r²SCAN on r²SCAN+rVV10 geometries predicts that a free-standing (011) film of 10 cation layers cut from polar orthorhombic (Pca21) HfO2 (polar axis c, bare) (remark: not checked against measurements) has a polymorph energy of the bulk from which the slab was cut, measured from the monoclinic (P21/c) bulk of 61.7 meV per cation.
rev-vdW-DF2 gives cyclo[CH(SiI2)CHCHCHCH] adsorbed on Si-terminated C49-TiSi2(021) (axes a < c < b) (remark: some starts fell apart, so it may be short-lived) a longest C-C bond length in the adsorbate of 1.57 angstrom.
DFT (r2SCAN) gives the (0001) I2 stacking fault in random hcp Ru0.667Mo0.333 (without solute segregation) (remark: this method missed its lab check) a planar fault energy of 332 mJ/m².
DD-RSH-CAM gives Au at an interstitial site in CuAu-ordered AlGaAs2 (P-4m2) (atomically ordered alloy) (remark: a lower state may be missing; spin-orbit coupling matters here, and is left out; less sure for a partly filled d or f shell; this method missed its lab check) a (+/-) level relative to the valence band maximum of 1.38 eV and a (+/-) level's depth below the conduction band minimum of 0.65 eV.
transition-state theory on ωB97M-V//PBE0-D3(BJ) predicts that the gas-phase reaction BCl3 + H2S → BCl2(SH) + HCl (remark: not checked against measurements; the barrier from the reactants' complex may be much higher) has a log10(k′/s⁻¹), with k′ the pseudo-first-order rate constant at 100 Pa co-reactant and 200 °C of -7.2, a log10(k′/s⁻¹), with k′ the pseudo-first-order rate constant at 100 Pa co-reactant and 300 °C of -5.4 and a log10(k′/s⁻¹), with k′ the pseudo-first-order rate constant at 100 Pa co-reactant and 400 °C of -4.1.
ωB97M-V/C-PCM//B3LYP-D4 predicts that the aqueous reaction SiF(NH2)2(N(SiH3)2) + H2O → SiF(OH)(NH2)2 + SiH3(NHSiH3) (undissociated molecules at 1 mol/L in pure water, no explicit solvent) (remark: checked against only a few measurements) has a ΔrG(25 °C) of -43.6 kJ mol⁻¹.
HSE06 (relaxed in HSE06) predicts that interstitial O in amorphous InGaZnO4 (cooled at 270 K/ps) (at a site where it rests at charge 0 as a peroxide ion, with O bonded to Ga at 2.10 Å, In at 2.19 Å, Ga at 2.28 Å, and O bonded to In at 2.22 Å, In at 2.24 Å, Fermi level at the conduction band minimum, against ½O2) (remark: a learned potential made the glass; not checked against measurements, and a related check on crystals missed; one site in one model) has an E_form, charge state 0 of 0.99 eV.
r²SCAN+rVV10 gives the etch step (*Si)3SiH + CF3(g) → (*Si)3Si• + CHF3(g) (CF3• taking H) on H-terminated Si(111) (one H per surface Si atom) (supercell cross-section 1.15 nm²) (remark: not checked against measurements) a reactant adsorption energy (negative if bound) of -0.18 eV, an E_rxn (non-interacting products minus non-interacting reactants) of -1.13 eV, an adsorbed product complex energy with respect to the isolated reactants of -1.30 eV and a desorption energy of the gas-phase product of 0.16 eV.
r²SCAN-D4//ωB97X-D3(BJ) predicts that the gas-phase dissociative electron attachment e⁻ + HfCl4(NCMe) → HfCl4⁻ + MeCN (NCMe: acetonitrile) (remark: not checked against measurements) has a thermochemical threshold at 0 K of -0.39 eV.
transition-state theory on HSE06-D3(BJ)//r²SCAN+rVV10 predicts that the reaction O-H* + Ta(NtBu)(NMe2)3 → O-Ta(NHtBu)(NMe2)3* (Ta(NtBu)(NMe2)3 = (tert-butylimido)tris(dimethylamido)tantalum) at a full inhibitor layer of (dimethylamino)trimethylsilane (bound by SiMe3(NMe2) + H* → SiC3H9* + C2H7N; 0.7 per nm²) on methylated amorphous SiO2 with 2.8 Si-CH3/nm² and 1.4 OH/nm² (model of SiOCH) (1.45 nm² periodic slab, gas held at 10 Pa) (remark: not checked against measurements; one patch of a glass that a learned potential made; the product can fall back, so it assumes a further step that takes 1 s; the slab may have a lower form; with estimated vibrations) has a log10 of the site-normalised net rate (s⁻¹) at 150 °C, parallel reactions not considered of -3.7, a log10 of the site-normalised net rate (s⁻¹) at 250 °C, parallel reactions not considered of -5.6 and a log10 of the site-normalised net rate (s⁻¹) at 350 °C, parallel reactions not considered of -7.6.
r²SCAN+rVV10//rev-vdW-DF2 gives adsorbed CH3C(CH)(CH3)NH2 on Ir(111) (remark: the same calculation in rev-vdW-DF2 missed its lab check) a formation energy relative to CH4(g), NH3(g) and H2(g) of 1.67 eV.
HSE06 ΔSCF on r²SCAN geometries gives O on N's site next to interstitial F in wurtzite GaN (P63mc) (charge 0, atom: O with 3 Ga at 1.86 to 1.96 Å and 1 F at 2.22 Å, part of the defect) (remark: such values missed their lab check) an O 1s core-level binding energy shift relative to substitutional O on the N site in charge state +1 of -1.52 eV.
r²SCAN + T-matrix and Boltzmann transport gives substitutional Cu in cubic diamond (carbon) (charge q = 0, 2S = 3, n_def = 1×10²⁰ cm⁻³) (remark: this method missed its lab check; leaves out scattering by the defect's spin or reorientation) a lattice contribution to the thermal conductivity at 200 K of 940 W/m·K, a lattice contribution to the thermal conductivity at 400 K of 515 W/m·K and a lattice contribution to the thermal conductivity at 600 K of 440 W/m·K.
r²SCAN+rVV10 predicts that the etch step (*Ge)2(*GeH)GeH + HF(g) → (*Ge)(*GeH)GeHF + *GeH (HF breaking the Ge-Ge back bond) on H-Ge(100) surface (2×1, 1 H on each dimer atom) (supercell cross-section 1.28 nm²) (remark: this method missed its lab check on barriers) has an activation energy from the adsorbed state of 1.70 eV, a saddle-point energy relative to the separated-reactant asymptote of 1.46 eV and a backward barrier of 1.10 eV.
LC-ωPBE-D3(BJ)/SMD//B3LYP-D4 gives the aqueous cleavage of the Si-O bond of Si(OSiH3)2(CH3)-OSiH3 (a cluster model of a low-k organosilicate) by HO2⁻ (keeping its O-O bond) (3 further explicit waters, etchant at 1 mol/L, associative path) (remark: this method missed its lab check) a G_rel of the reactant complex (RC) at 25 °C, with the infinitely separated reactants set to zero of 29.1 kJ mol⁻¹, a Gibbs free energy of the first transition state (Si-O bond formation) relative to the separated reactants at 25 °C of 50.0 kJ mol⁻¹, a G_rel of the intermediate (adduct, 25 °C, separated reactants as reference) of 25.8 kJ mol⁻¹, a ΔG‡(TS2) with respect to the separated reactants for Si–O bond scission at 25 °C of 63.5 kJ mol⁻¹ and a free energy of the product complex with respect to the isolated reactants at 25 °C of 26.0 kJ mol⁻¹.
DFT (r2SCAN) predicts that Si solute at the Σ5(310)[001] STGB in fcc Al (on an Al site at a distance of 1.8 Å from the grain boundary plane, 1 solute atom per 1.01 nm² of boundary) (remark: this method missed its lab check) has an E_seg relative to a substitutional site in bulk Al (negative if bound) of -0.17 eV.
rev-vdW-DF2 predicts that a single-atom H adsorbate on free-standing puckered SnSe monolayer (remark: such values missed their lab check) has a (+/-) level relative to the valence band maximum of 0.49 eV, a (+/-) level's depth below the conduction band minimum of 0.53 eV and an ε(+1/-1) vs. vacuum of -4.05 eV.
DFT (r2SCAN) predicts that nitrogen substituting for oxygen in amorphous indium gallium zinc oxide (In:Ga:Zn = 4:1:1) (on a fourfold-coordinated O site with In neighbors at 2.12, 2.15, 2.17 and 2.20 Å in the defect-free host) (remark: a learned potential made the glass; not checked against measurements, and a related check on crystals missed; one site in one model) has a reaction energy Er for occupying the vacant O site from ½N2 (charge state going from 0 to -1, electron chemical potential at the CBM, negative if downhill) of 0.84 eV and a reaction energy Er for occupying the vacant O site from ½N2 (charge state going from +2 to -1, electron chemical potential at the CBM, negative if downhill) of 2.33 eV.
PBEsol ΔSCF on r²SCAN+rVV10 geometries predicts that a surface Ru atom (bonded to H, 6 Al and 4 Ru, and to 2 C of the adsorbate; 0.2 Å above the adsorbate-free surface's top heavy atom) beside reacted ZnEt2 (split into C2H5Zn (on Ru) and C2H5 (on Ru)) on clean (110) surface of RuAl (θ = 1.00 nm⁻²) (remark: its lab check passed, but had no case like this; other products may be lower) has a Ru 3d5/2 CLS relative to the substrate component of 0.45 eV.
B2GP-PLYP-D3(BJ)//ωB97X-D3(BJ) predicts that the gas-phase dissociative ionization e⁻ + SiCp → Si + Cp⁺ + 2 e⁻ (remark: not checked against measurements) has a thermochemical threshold at 0 K of 11.24 eV.
LAK on r²SCAN geometries predicts that an O atom (bonded to 3 In; to 3 In and 1 Ga without the defect; 3.85 Å from the defect) at interstitial H (charge -1; as H on metal; nearest metals In at 1.9 Å, In at 2.0 Å, In at 3.2 Å, In at 3.4 Å and In at 3.5 Å) in amorphous In-Ga-O with In:Ga = 3:1 (remark: such values missed their lab check; a learned potential made the glass; usually not the lowest form at this charge; the sign means little, as η is near 1) has a ¹⁷O quadrupolar coupling constant C_Q of 3.42 MHz.
transition-state theory on optB88-vdW//r²SCAN+rVV10 predicts that the reaction HfCpCl3 → C5H4Cl3Hf* + H* (by C-H scission; HfCpCl3 = trichloro(cyclopentadienyl)hafnium) at a full inhibitor layer of acetic acid (bound by AcOH → C2H3O2* + ½ H2; 7.6 per nm²), less one molecule per cell, on clean Ru(0001) (1.57 nm² periodic slab, gas held at 10 Pa) (remark: not checked against measurements; assumes that the H is carried off; with estimated vibrations) has a log10 of the site-normalised net rate (s⁻¹) at 150 °C, parallel reactions not considered of -16.1, a log10 of the site-normalised net rate (s⁻¹) at 250 °C, parallel reactions not considered of -13.4 and a log10 of the site-normalised net rate (s⁻¹) at 350 °C, parallel reactions not considered of -11.6.
ωB97M-V//ωB97X-D3(BJ) gives the gas-phase dissociative ionization e⁻ + Ru(CO)4(OH2) → Ru(CO)4⁺ + H2O + 2 e⁻ (remark: not checked against measurements) a thermochemical threshold at 0 K of 7.46 eV.
HSE06 ΔSCF on r²SCAN geometries predicts that a Ga atom (with a share of the trapped electrons; neighbours O at 1.88, 1.90 and 1.94 Å; nearest metal Ga at 2.41 Å; 4.46 Å from the defect) at interstitial H (charge -1; as a hydroxyl; nearest metals Ga at 2.4 Å, Ga at 2.5 Å, Zn at 2.5 Å, Ga at 2.7 Å and Ga at 2.9 Å) in amorphous Ga-Zn oxide (Ga:Zn = 1:1) (remark: not checked against measurements; a learned potential made the glass; metals trap two of the electrons, and in HSE06 such forms are almost never as stable as charge +1; includes a lasting rearrangement of the glass; without the cell's charged background, about 0.2 eV higher per unit of positive charge) has a Ga 2p core-level binding energy shift relative to the Ga average in the defect-free film of -0.15 eV.